DFT results

1. α-cristobalite SiO$_{2}$(101) surface with 4.9 single silanol groups/nm², reaction O-H* + POCl3 → O-POCl2* + HCl (first ligand exchange), 1.63 nm² supercell: transition-state theory on HSE06-D3(BJ)//r2SCAN+rVV10 with a ωB97M-V cluster correction (remark: r2SCAN+rVV10 missed its lab check on barriers) log10 of the rate of crossing the barrier in s⁻¹ (from the gas at 1 Torr, per free site, 100 °C) -12.7, log10 of the rate of crossing the barrier in s⁻¹ (from the gas at 1 Torr, per free site, 200 °C) -10.0, log10 of the rate of crossing the barrier in s⁻¹ (from the gas at 1 Torr, per free site, 300 °C) -8.3, log10 of the rate of crossing the barrier in s⁻¹ (from the gas at 1 Torr, per free site, 400 °C) -7.0, log10 of the rate constant of crossing the barrier in s⁻¹ (from the adsorbed state, 100 °C) -10.1, log10 of the rate constant of crossing the barrier in s⁻¹ (from the adsorbed state, 200 °C) -5.6
2. hydroxylated α-Al2O3(0001), with 15.3 bridging OH per nm², reaction O-GaEt2* + H2O → O-GaEt(OH)* + C2H6 (co-reactant's ligand exchange; following O-H* + GaEt3 → O-GaEt2* + C2H6; the grafted Ga is bonded to one O and one OH of the surface), 1.37 nm² cell: transition-state theory on rev-vdW-DF2//r2SCAN+rVV10 (remark: r2SCAN+rVV10 missed its lab check on barriers) log10 of the rate of crossing the barrier in s⁻¹ (from the gas at 1 Torr, per free site, 100 °C) -2.7, log10 of the rate of crossing the barrier in s⁻¹ (from the gas at 1 Torr, per free site, 200 °C) -1.5, log10 of the rate of crossing the barrier in s⁻¹ (from the gas at 1 Torr, per free site, 300 °C) -0.8, log10 of the rate of crossing the barrier in s⁻¹ (from the gas at 1 Torr, per free site, 400 °C) -0.3, log10 of the rate constant of crossing the barrier in s⁻¹ (from the adsorbed state, 100 °C) 0.4, log10 of the rate constant of crossing the barrier in s⁻¹ (from the adsorbed state, 200 °C) 3.2